When a vacant O site near the interface of (001)-oriented monoclinic ZrO$_2$ on amorphous SiO$_2$ (0.8 Å into the monoclinic ZrO$_2$ layer from interface 2, 2-fold coordinated by Zr) is calculated with HSE06 (remark: one site in one model; this method missed its lab check; includes rebonding), the VBM-referenced vertical level of monoclinic ZrO$_2$, charge +1 to 0 is 5.32 eV, the ionic relaxation energy in charge state 0 after a vertical transition from charge state +1 is 0.94 eV, the VBM-referenced vertical level of monoclinic ZrO$_2$, charge 0 to +1 is 3.01 eV, the ionic relaxation energy in charge state +1 after a vertical transition from charge state 0 is 1.37 eV and the mass-weighted distortion ΔQ (+1/0) is 5.2 amu^½ Å.
We ran LAK on r²SCAN geometries on an In atom (bonded to 6 O; 3.86 Å from the defect) at an O vacancy holding one H (charge +1; as H on metal; the missing O was bonded to 2 Ga and 1 Zn; nearest metals Ga at 1.7 Å, Zn at 2.1 Å, Ga at 2.8 Å, Zn at 2.9 Å and In at 3.4 Å) in a-InGaZnO (In:Ga:Zn = 2:1:2) (remark: such values missed their lab check, which had only other elements; a learned potential made the glass; includes a lasting rearrangement of the glass) and found that its ¹¹⁵In quadrupolar coupling constant C_Q is 199 MHz.
When SnS-type SnGeTe$_2$ monolayer, GeTe side up and SnTe side down (diagonally displaced polar state, full cell relaxation) is calculated with PBEsol (remark: not checked against measurements), the E − E$_{polar}$ is 4.94 meV per 4-atom cell.
When a Ta dopant on a Hf site neighboring interstitial O in ordered Hf$_{0.5}$Zr$_{0.5}$O$_2$ (#7) (polar orthorhombic phase, Hf and Zr in alternate (001) planes, charge -2, spin 1/2, about C1 symmetry, nucleus: O with 1 Ta at 2.12 Å, 2 Zr at 2.17 to 2.21 Å and 1 Hf at 2.27 Å, 2.12 Å from the atom with the most spin) is calculated with HSE06, the ¹⁷O HFC principal value A$_{ii}$ (lowest in magnitude) is 3.56 MHz, the ¹⁷O principal hyperfine coupling constant (middle by magnitude) is 4.33 MHz, the largest-magnitude principal value of the ¹⁷O hyperfine tensor is -6.31 MHz and the core correction A$_{1c}$ to the ¹⁷O Fermi-contact hyperfine coupling is 1.33 MHz.
When a single Ag adatom on Cu(100) under 3% of biaxial tension is calculated with transition-state theory on PBEsol with r²SCAN+rVV10's prefactor (remark: not checked against measurements), the single-path hopping rate in the most favourable direction at 25 °C is 7000 s⁻¹, the single-path hopping rate in the most favourable direction at 100 °C is 370000 s⁻¹, the single-path hopping rate in the most favourable direction at 250 °C is 3.3e+07 s⁻¹ and the single-path hopping rate in the most favourable direction at 400 °C is 4.1e+08 s⁻¹.
We ran RPBE on substitutional Ag on the Al site at the Σ3 (111)[1$\bar{1}$0] symmetric tilt grain boundary of CsCl-type RhAl (A = 0.61 nm² per solute) (remark: not checked against measurements) and found that its energy of the solute at its most stable segregation site minus that on a substitutional site in bulk RhAl is -0.44 eV.
When W-substitutional P in freestanding ML 2H-WSe$_2$ is calculated with HSE06 (remark: such sites, shapes and spins missed their lab check), the nearest-neighbor P–Se distance in charge state -1 is 2.37 Å, the Bader net charge on phosphorus in charge state -1 is 0.24 e, the net spin magnetic moment (q = -2) is 1 μ_B, the nearest-neighbor P–Se distance in charge state -2 is 2.43 Å and the Bader net charge on phosphorus in charge state -2 is 0.26 e.
When Al on B's site next to O on N's site in h-BN (P63/mmc) (at the measured lattice, charge -1, atom: O with 2 B at 1.43 Å and 1 Al at 1.91 Å, part of the defect) is calculated with HSE06 ΔSCF on r²SCAN geometries (remark: such values missed their lab check), the O 1s core-level shift with respect to O_N in the +1 charge state is -3.70 eV.
When the ligand transfer F* + Si(CH3)4 → CH3* + SiF(CH3)3, which hands CH3 to a top Ga atom (originally bonded to 3 N and 3 F) on (0001) surface of GaN with an F : top-Ga ratio of 3 : 4 (A = 1.40 nm² per surface cell) is calculated with HSE06-D3(BJ)//r²SCAN+rVV10 (remark: r2SCAN+rVV10 missed its lab check on barriers; a higher saddle may lie on the way; the polar slab has an unscreened field), the ΔE‡ relative to the adsorbed state is 0.61 eV, the transition state energy with respect to the separated reactants is -0.83 eV and the reverse barrier from the adsorbed products is 1.15 eV.
We ran CCSD(T)//ωB97X-D3(BJ) on the gas-phase dissociative electron attachment e⁻ + MgCl(NEtMe) → MgCl⁻ + NEtMe (remark: not checked against measurements) and found that its thermodynamic energy threshold E$_{thr}$ at 0 K is 1.45 eV.
We ran rev-vdW-DF2 on the band of the rock of CH3 bonded to N (mixed with the antisymmetric deformation of CH3 bonded to N; the highest in wavenumber of 4 such; one mode per cell) at the reacting site after the step SiMe3(NMe2) → SiMe3* + NMe2* on siloxane-terminated α-quartz SiO$_2$(0001) (A$_{cell}$ = 1.4 nm²) (remark: such values missed their lab check in r2SCAN+rVV10; the product may have lower forms) and found that its harmonic frequency is 1267 cm⁻¹.
When a C atom (in C2H4O; bonded to H, O and C, and to O of the surface) of reacted MeCHO (turned into C2H5O2 (with OH from the slab, on Ti)) on (001)-oriented anatase TiO$_2$ after surface hydroxylation (4.7 × 10¹⁴ terminal OH groups/cm²) (adsorbate coverage of 0.78 per nm²) is calculated with PBEsol ΔSCF on r²SCAN+rVV10 geometries (remark: the real surface's full reconstruction is left out; other products may be lower), the C 1s BE (vs. E$_{vac}$ of the adsorbate-free surface, one-point calibration to experiment) is 293.07 eV.
We ran r2SCAN on a Zn atom (bonded to 4 O; to 5 O without the defect; 2.51 Å from the defect) at an O vacancy holding two H (charge +2; as one H on metal and a hydroxyl; the missing O was bonded to 2 In and 2 Zn; nearest metals In at 2.1 Å, In at 2.2 Å, Zn at 2.6 Å, Zn at 3.1 Å and Zn at 3.2 Å) in a-InGaZnO (In:Ga:Zn = 2:1:3) (remark: such values missed their lab check; a learned potential made the glass) and found that its C_Q (e²qQ/h) of ⁶⁷Zn is -15.8 MHz and its EFG asymmetry parameter η is 0.43.
We ran r²SCAN+rVV10//rev-vdW-DF2 on the decomposition of NH$_3$* to NH$_2$* + H* over silicon-terminated NbSi$_2$(10$\bar{1}$2) with preadsorbed nitrogen (5.9 atoms/nm²) (lateral cell area: 1.53 nm²) (remark: the same calculation in rev-vdW-DF2 missed its lab check on clean surfaces' barriers; the surface itself rearranges; the layer rearranges into a lower form than its reference; an adsorbed state may be short-lived; the layer has a lower arrangement that the search missed; counts from the reactant's rearranged layer; the top may be too high, as its layer is in a higher form than the reactant's) and found that its energy barrier for the surface reaction from the adsorbed initial state is 1.07 eV.
When the reaction Ru(CH3)Cp(CO)2* → RuCp(CO)2* + CH3* on Ru(0001) precovered with 1.9 (Cp) per nm² (lateral cell area: 1.59 nm²) is calculated with harmonic transition-state theory on optB88-vdW//rev-vdW-DF2 (remark: the same calculation in rev-vdW-DF2 missed its lab check on clean surfaces' barriers; may be too fast, as any rise to the separated fragments isn't counted), the log10 of the forward rate coefficient in s⁻¹ at 200 °C is 6.4, the log10 of the forward rate coefficient in s⁻¹ at 300 °C is 7.6, the log10 of the forward rate coefficient in s⁻¹ at 400 °C is 8.4 and the decadic logarithm of the reactive sticking coefficient at 300 °C in the absence of blocking by the layer is 0.0.
When a Ga dangling bond (backed by three N) with added SH near the interface of Si3N4 on the polar faces of GaN (0.6 Å into the GaN from interface 1, the Ga face, (0001), of GaN against Si3N4) is calculated with r2SCAN (remark: one site in one model; shallow levels aren't counted; a lower structure may be missing; the passivant also bonds to other atoms; a nearby site is lower; a lower state of another sort isn't counted; its depth differs with its charge), the charge state with minimum formation energy at the GaN VBM is 2 e and the lowest-energy charge state with the Fermi level at the GaN CBM is 0.00 e.
When an In atom (neighbours O at 2.07, 2.14, 2.14 and 2.21 Å; H at 1.84 Å; nearest metal Ga at 2.98 Å; 1.84 Å from the defect) at interstitial H (charge -1; as H on metal; nearest metals In at 1.8 Å, In at 2.3 Å, Ga at 2.4 Å, Ga at 2.7 Å and Ga at 3.1 Å) in amorphous In-Ga-Zn oxide (In:Ga:Zn = 1:3:2) is calculated with r²SCAN ΔSCF (remark: not checked against measurements; a learned potential made the glass; usually not the lowest form at this charge; includes a lasting rearrangement of the glass; without the cell's charged background, about 0.2 eV higher per unit of positive charge), the In 3d core-level binding energy shift relative to the In average in the defect-free film is -0.17 eV.
We ran ωB97M-V/C-PCM//B3LYP-D4 on the aqueous cleavage of the Si-B bond of Si(OH)3-BH3⁻ (a cluster model of boron-doped silicon) by F⁻ (3 further explicit waters, etchant at 1 mol/L, dissociative path) (remark: this method missed its lab check; the change with temperature is unreliable; continuum solvation is poor at so high a charge) and found that its common logarithm of the transition-state theory (TST) rate per bond per second in 1 molar etchant at 80 °C is -11.7.
When the reaction of TaClF$_4$ with HCl to form TaCl$_2$F$_3$ and HF in the gas phase is calculated with PW6B95-D3(BJ)//ωB97X-D3(BJ) (remark: the same calculation in ωB97M-V missed its lab check on activation energies; the saddle lies below the separated products), the activation enthalpy at 298 K relative to the separated reactants on the singlet surface is 19.3 kJ mol⁻¹.
When the reactant complex of the gas-phase addition Nb((CH3)3CN)(N(CH3)2)3 + BCl3 → Nb(BCl2NC(CH3)3)(N(CH3)2)3Cl (multiplicity = 1) is calculated with ωB97X-D3(BJ), the distance between the B and Cl atoms whose bond is broken in the reaction is 1.89 Å, the Mayer bond order (MBO) of the B–Cl bond cleaved during the reaction is 0.95, the Nb-Cl internuclear distance for the bond formed in going from reactants to products is 2.78 Å, the Nb-Cl MBO (bond formed on reaction) is 0.40, the B-N internuclear distance for the bond formed in going from reactants to products is 3.90 Å and the B-N MBO (bond formed on reaction) is 0.00.
We ran ωB97M-V/SMD//B3LYP-D4 on the first transition state in the aqueous cleavage of the Si-H bond of SiH-H on an edge of a ten-atom cage cut from silicon and capped with H, as on a (100) face (a cluster model of silicon) by water (helped by NH3) (3 further explicit waters, etchant at 1 mol/L, associative path; at this point: Si-O forms and H transfer) and found that its Wiberg bond order (WBO) of the silicon–hydrogen bond to the leaving group is 0.94, its IAO charge on the central Si atom is 0.36 e, its IAO charge on the leaving H is -0.12 e and its Wiberg index of the developing Si···O bond is 0.15.
When a Zn atom (bonded to 4 O at 1.90 to 2.01 Å) in amorphous Ga-Zn oxide (Ga:Zn = 1:1) (defect-free, quenched sample 3) is calculated with LAK on r²SCAN geometries (remark: such values missed their lab check; a learned potential made the glass), the C_Q (e²qQ/h) of ⁶⁷Zn is 18.5 MHz.
We ran HISS on H_O in a-InSnO (In:Sn = 5:1) (site-averaged) (remark: a learned potential made the glass; not checked against measurements; leaves out levels buried in the valence band, so may be too shallow; some of its traps are shallow in r2SCAN, and may ionise in a larger cell) and found that its occupied Kohn-Sham defect level with respect to the conduction band edge, charge -1 is -1.08 eV.
We ran r2SCAN on Ru solute atom at the [1$\bar{1}$0]-axis Σ3 symmetric tilt CSL boundary on the (112) plane of bcc W (on the W site under the strongest compression, 1 solute/0.74 nm²) (remark: this method missed its lab check) and found that its solute segregation energy, referenced to a substitutional site in bulk W (negative values favour segregation) is -0.24 eV.